Simulation summary

Compound & Space group & Theory & Result \\
\hline
tetragonal Ir$_{4}$TiMg$_{3}$ & P4/mmm, #123 & DFT (r2SCAN) & C11 321 GPa; C12 103 GPa; C13 130 GPa; C33 266 GPa; C44 108 GPa; C66 82.0 GPa \\
Cu2HgSnSe2S2 & C2 & DFT (r2SCAN) & C11 94.4 GPa; C12 55.9 GPa; C13 44.6 GPa; C22 83.7 GPa; C23 55.9 GPa; C33 94.1 GPa \\
Ba3SrSi8O8N8 & P1 & DFT (r2SCAN) & C44 40.8 GPa; C55 18.1 GPa; C66 105 GPa; C14 2.2 GPa; C15 -14.5 GPa; C16 -0.5 GPa \\
La2Ga2Al & C2/m & DFT (r2SCAN) & C46 1.4 GPa \\
triclinic Mo$_{3}$KCsO$_{10}$ & P$\bar{1}$, #2 & DFT (r2SCAN) & C11 64.6 GPa; C12 22.6 GPa; C13 15.8 GPa; C22 41.5 GPa; C23 15.3 GPa; C33 24.1 GPa \\
monoclinic Sr$_{3}$Ba$_{2}$Si$_{4}$ & P2$_{1}$/c, #14 & DFT (r2SCAN) & C46 -0.2 GPa \\
monoclinic ScSe$_{2}$ & C2/m, #12 & DFT (r2SCAN) & C46 12.1 GPa \\
BiVO4 & Pbcn & DFT (r2SCAN) & C11 170 GPa; C12 71.0 GPa; C13 65.9 GPa; C22 149 GPa; C23 47.1 GPa; C33 125 GPa \\
triclinic Mo$_{2}$CuYO$_{8}$ & P1, #1 & DFT (r2SCAN) & C24 9.3 GPa; C25 16.6 GPa; C26 -28.9 GPa; C34 6.5 GPa; C35 -17.3 GPa; C36 -18.7 GPa \\
tetragonal AlFeCuS$_{4}$ & P4$_{1}$22, #91 & DFT (r2SCAN) & C11 166 GPa; C12 52.8 GPa; C13 71.1 GPa; C33 142 GPa; C44 54.5 GPa; C66 39.6 GPa \\
rhombohedral Mg$_{8}$Y$_{3}$ & R$\bar{3}$m, #166 & DFT (r2SCAN) & C11 90.6 GPa; C12 20.8 GPa; C13 17.6 GPa; C33 85.6 GPa; C44 25.3 GPa; C14 -14.0 GPa \\
orthorhombic IrCoCrMo & Pmmm, #47 & DFT (r2SCAN) & C44 141 GPa; C55 169 GPa; C66 199 GPa \\
C4H7ON & P-1 & r2SCAN+rVV10 & C11 26.7 GPa; C12 7.8 GPa; C13 14.4 GPa; C22 26.4 GPa; C23 6.8 GPa; C33 21.9 GPa \\
tetragonal Sn$_{3}$Ir$_{4}$La$_{2}$Sb & P$\bar{4}$m2, #115 & DFT (r2SCAN) & C11 196 GPa; C12 96.5 GPa; C13 114 GPa; C33 209 GPa; C44 40.6 GPa; C66 45.3 GPa \\
tetragonal Al$_{2}$IrRhCo$_{2}$Ti$_{2}$ & P$\bar{4}$m2, #115 & DFT (r2SCAN) & C11 355 GPa; C12 93.8 GPa; C13 149 GPa; C33 299 GPa; C44 129 GPa; C66 75.5 GPa \\
monoclinic Al$_{3}$Ag$_{2}$Ba$_{2}$ & C2/m, #12 & DFT (r2SCAN) & C46 0.7 GPa \\